{"compound": "Ru5Ge2Si3", "space_group": "P4/mmm, No. 123", "method": "LDA", "D(E) averaged from about 0.2 eV below to about 0.2 eV above EF [states/eV per atom]": 0.146}
{"compound": "Ba3LaC4", "space_group": "I4/mmm, No. 139", "method": "OFR2", "remark": "doubtful: a missing or small moment may come from starting with too little spin, or none", "D(E) averaged from about 0.2 eV below to about 0.2 eV above EF [states/eV per atom]": 0.999}
{"compound": "B19 WIr", "system": "(100)-plane biaxial strain: +1.5%", "method": "WC", "D(E) averaged from about 0.2 eV below to about 0.2 eV above EF [states/eV per atom]": 0.650, "mean magnitude of the group velocity on the Fermi surface [10⁵ m/s]": 5.480}
{"compound": "Ti5Ru", "space_group": "P4/mmm, No. 123", "method": "AM05", "D(E) averaged from about 0.2 eV below to about 0.2 eV above EF [states/eV per atom]": 1.371}
{"compound": "Ti2HfNi", "space_group": "P4/mmm, No. 123", "method": "mBEEF", "D(E) averaged from about 0.2 eV below to about 0.2 eV above EF [states/eV per atom]": 0.953, "mean magnitude of the group velocity on the Fermi surface [10⁵ m/s]": 2.670}
{"compound": "Pt3Pd", "space_group": "I4/mmm, No. 139", "system": "(001) plane strained biaxially by +3%, remaining dimensions unchanged", "method": "PBEsol", "D(E) averaged from about 0.2 eV below to about 0.2 eV above EF [states/eV per atom]": 1.926, "mean magnitude of the group velocity on the Fermi surface [10⁵ m/s]": 2.863, "energy difference ΔE with respect to the unstrained lattice [meV atom⁻¹]": 42.95, "half-trace of the in-plane stress tensor (compression negative) [GPa]": 14.05}
{"compound": "Hf2W3", "space_group": "R-3m, No. 166", "system": "using the Ti2W3 cell parameters", "method": "r²SCAN+SOC", "D(E) averaged from about 0.2 eV below to about 0.2 eV above EF [states/eV per atom]": 0.787}
{"compound": "Ba2CaScSb2", "space_group": "P-4m2, No. 115", "method": "HISS", "D(E) averaged from about 0.2 eV below to about 0.2 eV above EF [states/eV per atom]": 0.953, "GH [GPa]": 14.69, "Young's modulus (Voigt–Reuss–Hill average) [GPa]": 36.60, "C11 [GPa]": 63.52, "C12 [GPa]": 23.24, "C13 [GPa]": 11.87}
{"compound": "CaAg4P2", "space_group": "Cmmm, No. 65", "system": "(001)-plane biaxial strain: -0.8%", "method": "PBEsol", "D(E) averaged from about 0.2 eV below to about 0.2 eV above EF [states/eV per atom]": 0.242, "energy difference ΔE with respect to the unstrained lattice [meV atom⁻¹]": 1.012, "half-trace of the in-plane stress tensor (compression negative) [GPa]": -1.181}
{"compound": "HfZr3Hg2", "space_group": "P4mm, No. 99", "system": "using the HfZr3Pt2 cell parameters", "method": "HISS", "D(E) averaged from about 0.2 eV below to about 0.2 eV above EF [states/eV per atom]": 0.521}
{"compound": "V4GaPb", "space_group": "P4/mmm", "method": "r²SCAN", "D(E) averaged from about 0.2 eV below to about 0.2 eV above EF [states/eV per atom]": 0.592}
{"compound": "CaAs2", "space_group": "C2/m, No. 12", "method": "LDA", "D(E) averaged from about 0.2 eV below to about 0.2 eV above EF [states/eV per atom]": 0.280}
{"compound": "Mo2Co", "space_group": "I4/mcm, No. 140", "system": "using the Ta2Co cell parameters", "method": "r²SCAN-L", "D(E) averaged from about 0.2 eV below to about 0.2 eV above EF [states/eV per atom]": 1.237}
{"compound": "XA-type Ti2CoAl", "method": "WC", "D(E) averaged from about 0.2 eV below to about 0.2 eV above EF [states/eV per atom]": 1.024, "mean magnitude of the group velocity on the Fermi surface [10⁵ m/s]": 1.445, "spin polarization P close to the Fermi level [%]": 99.10, "largest atomic spin magnetic moment [μB]": 0.930}
{"compound": "palladium monosilicide", "space_group": "Pm-3m, No. 221", "method": "rev-vdW-DF2", "D(E) averaged from about 0.2 eV below to about 0.2 eV above EF [states/eV per atom]": 0.385, "mean magnitude of the group velocity on the Fermi surface [10⁵ m/s]": 8.893}
{"compound": "BaPdInZn2", "space_group": "I4mm, No. 107", "system": "using the BaPdInSn2 cell parameters", "method": "rev-vdW-DF2", "D(E) averaged from about 0.2 eV below to about 0.2 eV above EF [states/eV per atom]": 0.755}